| Compound | Symmetry | System | Method | Remark | Result | lab value |
|---|---|---|---|---|---|---|
| TaGaBa4O8 | Cmmm | point defect Rb(Ba) (site 1 of 2), 8.33% Rb doping | HSE06 | - | theoretical maximum bandgap in the neighbourhood of the Fermi energy 3.460 eV; theoretical occupied-unoccupied gap 1.491 eV; net spin magnetization integrated over the cell 1 μ_B; largest atomic spin magnetic moment 0.773 μ_B | - |
| FrKAg2Te2 | P-3m1 | - | r²SCAN | - | theoretical maximum bandgap in the neighbourhood of the Fermi energy 0.841 eV; theoretical occupied-unoccupied gap 0.841 eV | - |
| strontium dithionate | - | point defect Cl(S) in a sheet, 25% Cl doping | HISS | - | theoretical maximum bandgap in the neighbourhood of the Fermi energy 3.538 eV; theoretical occupied-unoccupied gap 3.538 eV; net spin magnetization integrated over the cell 1 μ_B; largest atomic spin magnetic moment 0.168 μ_B | - |
| magnesium selenite | Pnma | - | HSE06 | - | theoretical maximum bandgap in the neighbourhood of the Fermi energy 5.569 eV; theoretical occupied-unoccupied gap 5.569 eV | - |
| Zn2Cd4S5Te | P3m1 | neutral point defect Vac(Zn) (next to 4 S), 36-atom supercell | PBEsol | doubtful: the moment doesn't fit the electron count, so bands are partly filled on this k-mesh | theoretical maximum bandgap in the neighbourhood of the Fermi energy 0.824 eV; theoretical occupied-unoccupied gap 0.000 eV | - |
| SnHfGe2O8 | Imm2 | - | PBEsol | - | theoretical maximum bandgap in the neighbourhood of the Fermi energy 1.558 eV; theoretical occupied-unoccupied gap 1.558 eV | - |
| reidite (ZrSiO4) | I41/a | - | HSE06 | - | theoretical maximum bandgap in the neighbourhood of the Fermi energy 5.977 eV; theoretical occupied-unoccupied gap 5.977 eV | ZrSiO4 (amorphous): band gap 6.0 eV |
| Ti3GeO8 | P2 | neutral point defect Vac(O) (site 2 of 4), 24-atom supercell | HSE06 | - | theoretical maximum bandgap in the neighbourhood of the Fermi energy 2.501 eV; theoretical occupied-unoccupied gap 2.501 eV | - |